Crystal; Symmetry; Functional; Result
α-Li3O12P3Sc2; -; r2SCAN meta-GGA; "hole mass (at 16° from a) 3.1 m_e; hole mass (along b) 5.8 m_e; hole mass (at 16° from the normal to the ab plane) 6.8 m_e"
CdCu2GeS2Se2; C2, #5; r2SCAN meta-GGA; "hole mass (at 18° from the normal to the ab plane) 0.56 m_e; hole mass (along b) 0.79 m_e; hole mass (at 18° from a) 1.4 m_e"
FeLi2O4Sc; Imma, #74; r2SCAN+U; "hole mass (along a) 0.61 m_e; hole mass (along b) 19 m_e"
Ca2K3O6Sb; C2/m, #12; r2SCAN meta-GGA; "hole mass (at 4° from a) 3.1 m_e; hole mass (along b) 3.9 m_e; hole mass (at 4° from the normal to the ab plane) 11 m_e"
Po2Se; P63mc; r2SCAN+rVV10; "hole mass (in the ab plane) 0.38 m_e; hole mass (along c) 0.22 m_e"
Bi2K3NpS6; C2/m, #12; r2SCAN+rVV10; hole mass (at 4° from [101]) 19 m_e
Cu2VO4(OH); P212121; r2SCAN meta-GGA; "hole mass (along a) 9.9 m_e; hole mass (along b) 44 m_e"
GeSe4Ti; Cmc21, #36; r2SCAN+rVV10; "hole mass (along c) 0.33 m_e; hole mass (along b) 0.85 m_e; hole mass (along a) 1.1 m_e"
Ag2F5Mn; C2/c, #15; r2SCAN+U; "hole mass (along c) 4.9 m_e; hole mass (along b) 13 m_e; hole mass (normal to the bc plane) 36 m_e"
ordered Rb0.5Na0.5F; P4/nmm, #129; r2SCAN meta-GGA; hole mass (in the ab plane) 2.9 m_e
C2CaO6Pb; R-3, #148; r2SCAN meta-GGA; "hole mass (in the ab plane) 3.7 m_e; hole mass (along c) 22 m_e"
EuKO3Pd; C2/m, #12; r2SCAN meta-GGA; "hole mass (along b) 1.2 m_e; hole mass (at 20° from c) 15 m_e; hole mass (at 20° from the normal to the bc plane) 25 m_e"
KNaTiBr6; P312; r2SCAN+rVV10; "hole mass (in the ab plane) 30 m_e; hole mass (along c) 4.5 m_e"
F5Fr4Tl; I4, #79; r2SCAN meta-GGA; "hole mass (in the ab plane) 22 m_e; hole mass (along c) 1.4 m_e"
Li3NaS6Zr2; C2/m, #12; r2SCAN meta-GGA; "hole mass (at 13° from [10−1]) 0.93 m_e; hole mass (along b) 2.1 m_e; hole mass (at 27° from [101]) 5.7 m_e"
AcGeMnO5; C2/c, #15; r2SCAN+U; "hole mass (at 16° from [10−1]) 2.5 m_e; hole mass (along b) 6.1 m_e; hole mass (at 16° from [101]) 6.5 m_e"
Cs2BaNp2S7; I4/mmm; r2SCAN+rVV10; hole mass (in the ab plane) 2.8 m_e
CSY2; R-3m, #166; r2SCAN meta-GGA; "hole mass (in the ab plane) 0.49 m_e; hole mass (along c) 0.51 m_e"
AlSe2; C2/m, #12; r2SCAN+rVV10; "hole mass (along b) 0.21 m_e; hole mass (along a) 1.9 m_e; hole mass (normal to the ab plane) 3.5 m_e"
AsCl5Fr2; I4mm, #107; r2SCAN+rVV10; hole mass (in the ab plane) 2.0 m_e
C8H16N2O8S2; P-1, #2; r2SCAN+rVV10; "hole mass (at 3° from a) 6.8 m_e; hole mass (at 24° from [01−1]) 44 m_e"
AsBaBeFO4; Cc, #9; r2SCAN meta-GGA; "hole mass (at 2° from the normal to the bc plane) 9.1 m_e; hole mass (along b) 11 m_e; hole mass (at 2° from c) 18 m_e"
AlGaNa2Se4; I-4, #82; r2SCAN+rVV10; "hole mass (in the ab plane) 1.1 m_e; hole mass (along c) 0.42 m_e"
C13H10O3S4; P-1, #2; r2SCAN+rVV10; "hole mass (at 23° from [1−10]) 3.0 m_e; hole mass (at 17° from [110]) 4.0 m_e; hole mass (at 19° from the normal to the ab plane) 16 m_e"
C12H19N3O3; P21, #4; r2SCAN+rVV10; "hole mass (along b) 4.2 m_e; hole mass (at 9° from the normal to the bc plane) 34 m_e"
Co2K3O6Pa; C2/m, #12; r2SCAN+U; "hole mass (at 2° from a) 3.2 m_e; hole mass (along b) 3.3 m_e; hole mass (at 2° from the normal to the ab plane) 12 m_e"
Gd3Lu5O12; P1, #1; r2SCAN meta-GGA; "hole mass (at 8° from a) 3.6 m_e; hole mass (at 8° from [01−1]) 5.8 m_e; hole mass (at 22° from [111]) 6.3 m_e"
F2Mn3O4; P1, #1; r2SCAN+U; "hole mass (at 23° from [101]) 1.9 m_e; hole mass (at 7° from [10−1]) 8.3 m_e; hole mass (at 7° from the normal to the ac plane) 15 m_e"
C6H18Cl2N2O4; P1, #1; r2SCAN+rVV10; "hole mass (at 7° from b) 1.7 m_e; hole mass (at 15° from a) 13 m_e; hole mass (at 8° from the normal to the ab plane) 39 m_e"
S3SnTl4; P4/ncc, #130; r2SCAN+rVV10; "hole mass (in the ab plane) 0.42 m_e; hole mass (along c) 1.0 m_e"
CrLaO6Re; P-31c, #163; r2SCAN+U; "hole mass (in the ab plane) 17 m_e; hole mass (along c) 9.5 m_e"
zircon-type NdO4V; -; r2SCAN meta-GGA; "hole mass (in the ab plane) 3.5 m_e; hole mass (along c) 7.2 m_e"